Relaxed structures from a DFT study of the gas-phase reaction Hf(CH3O)3Cp + SiH(OSiH3)3 → Hf(Si(OSiH3)3)(CH3O)3 + CpH; second reactant: a molecular model of a hydride, surface modeled: silica

They can include metastable forms and fragments. Learned potentials proposed many of the starting structures.

A free molecule (3 C, 18 H, 1 Hf, 6 O and 4 Si atoms, singlet), relaxed in ωB97X-D3(BJ):
32
pbc="F F F"
Hf 0.959 0.974 -0.292
C -0.096 3.892 -1.456
H -1.176 4.045 -1.289
H 0.099 3.953 -2.541
H 0.452 4.707 -0.954
O 0.297 2.648 -0.953
C 2.953 1.087 2.352
H 3.768 1.814 2.196
H 3.397 0.082 2.466
H 2.43 1.344 3.288
O 2.06 1.11 1.275
C 2.113 -1.157 -2.546
H 2.336 -2.099 -2.016
H 3.05 -0.77 -2.984
H 1.409 -1.376 -3.367
O 1.559 -0.221 -1.667
Si -3.989 0.402 1.554
H -4.414 1.254 2.693
H -4.624 0.911 0.31
H -4.442 -0.993 1.792
O -2.353 0.488 1.446
Si -1.233 -0.366 0.604
O -0.744 -1.613 1.588
Si 0.739 -2.256 1.819
H 1.68 -1.776 0.763
H 0.664 -3.736 1.743
H 1.29 -1.859 3.14
O -2.093 -1.078 -0.625
Si -1.63 -2.111 -1.807
H -2.748 -3.037 -2.112
H -0.442 -2.902 -1.379
H -1.269 -1.362 -3.04

The reactants' complex (8 C, 24 H, 1 Hf, 6 O and 4 Si atoms, singlet), relaxed in ωB97X-D3(BJ):
43
pbc="F F F"
Hf -0.403 -0.516 0.848
C 0.357 -2.622 3.217
H 1.111 -2.287 3.951
H 0.6 -3.663 2.934
H -0.629 -2.629 3.721
O 0.351 -1.791 2.101
C 0.877 1.989 2.395
H -0.013 2.086 3.044
H 1.732 1.697 3.03
H 1.095 2.984 1.965
O 0.675 1.051 1.378
C 0.133 -3.237 -0.768
H -0.818 -3.672 -1.121
H 0.362 -3.623 0.237
H 0.938 -3.538 -1.459
O 0.047 -1.83 -0.726
C -2.81 -1.023 0.303
H -3.015 -1.689 -0.535
C -2.598 -1.41 1.647
H -2.61 -2.431 2.031
C -2.327 -0.239 2.405
H -2.101 -0.205 3.472
C -2.384 0.872 1.527
H -2.206 1.914 1.794
C -2.676 0.389 0.228
H -2.767 0.991 -0.675
Si 0.367 -0.814 -2.325
H 0.694 0.211 -3.391
H -0.802 -1.476 -2.969
H 1.66 -1.556 -2.404
O -0.012 0.438 -1.165
Si 0.322 2.064 -1.26
H -0.486 2.771 -0.26
O 1.919 2.267 -1.063
Si 3.122 1.376 -0.377
H 3.446 1.878 0.978
H 2.759 -0.063 -0.324
H 4.32 1.53 -1.24
O -0.133 2.66 -2.693
Si 0.373 2.744 -4.258
H 0.177 4.15 -4.7
H -0.453 1.857 -5.11
H 1.809 2.395 -4.382
